Computed values

transition-state theory on r2SCAN+rVV10 run on a-HfO2 slab with 6.7 surface OH per nm², reaction O-H* + HfCpCl3 → O-Hf(C5H5)Cl2* + HCl (HfCpCl3 = trichloro(cyclopentadienyl)hafnium) at a full inhibitor layer of butanethiol (bound by BuSH + OH* → C4H9S* + H2O; 3.3 per nm²), less one molecule per cell,, 1.19 nm² cell, gas at 10 Pa (remark: not checked against measurements; one patch of a glass that a learned potential made; with estimated vibrations) finished: Arrhenius activation energy Ea with the adsorbed state as initial state, T = 250 °C = 0.89 eV, log10 of the frequency factor for reaction of the adsorbed molecule in s⁻¹ at 250 °C = 13.1, log10(k/s⁻¹) from the adsorbed state at 250 °C = 4.5, log10 kr (reverse reaction, kr in s⁻¹) at 250 °C = 11.0, EA (Arrhenius) for volatile product desorption at 250 °C = 0.30 eV, log10(ν_des / s⁻¹) of the gaseous product at 250 °C = 15.1
transition-state theory on HSE06-D3(BJ)//r2SCAN+rVV10 run on a-SiO2 slab with 4.1 surface OH per nm², reaction O-H* + Ru(tmm)(CO)3 → O-Ru(CO)3(tmm·H)* (Ru(tmm)(CO)3 = tricarbonyl(trimethylenemethane)ruthenium) at a full inhibitor layer of (dimethylamino)dimethyl(octyl)silane (bound by SiMe2(nOct)(NMe2) + H* → SiC10H23* + C2H7N; 2.8 per nm²), 1.45 nm² cell, gas at 10 Pa (remark: not checked against measurements; from a constrained structure, not a true saddle; one patch of a glass that a learned potential made; the slab has a lower form; with estimated vibrations) finished: Arrhenius activation energy Ea with the adsorbed state as initial state, T = 250 °C = 4.38 eV, log10(k/s⁻¹) from the adsorbed state at 250 °C = -30.2, log10 of the reactive sticking probability at 250 °C = -41.7
transition-state theory on rev-vdW-DF2//r2SCAN+rVV10 run on bare Cu(110), reaction HfCl4 → HfCl3* + Cl* at a full inhibitor layer of aniline (bound by aniline → C6H6N* + ½ H2; 3.7 per nm²), 1.08 nm² cell, gas at 10 Pa (remark: not checked against measurements; from a constrained structure, not a true saddle; the inhibitors move aside, over an unknown barrier; with estimated vibrations) finished: Arrhenius activation energy Ea with the adsorbed state as initial state, T = 250 °C = 0.94 eV, log10(k/s⁻¹) from the adsorbed state at 250 °C = 4.0, log10 kr (reverse reaction, kr in s⁻¹) at 250 °C = 4.6, log10 of the forward rate per site in s⁻¹ at 250 °C, ignoring the reverse reaction = -5.2
transition-state theory on optB88-vdW//r2SCAN+rVV10 run on bare W(110) surface, reaction Hf(NMe2)4 → C8H23HfN4* + H* (by C-H scission; Hf(NMe2)4 = tetrakis(dimethylamido)hafnium) at a full inhibitor layer of (dimethylamino)dimethyl(3,3,3-trifluoropropyl)silane (bound by SiMe2(C2H4CF3)(NMe2) → SiC6H13NF3* + CH3*; 1.3 per nm²), 1.48 nm² cell, gas at 10 Pa (remark: not checked against measurements; an unconfirmed saddle; the inhibitors move aside, over an unknown barrier; with estimated vibrations) finished: Arrhenius activation energy Ea with the adsorbed state as initial state, T = 250 °C = 0.49 eV, log10(k/s⁻¹) from the adsorbed state at 250 °C = 3.8, log10 kr (reverse reaction, kr in s⁻¹) at 250 °C = 10.2, log10 of the reactive sticking probability at 250 °C = -3.0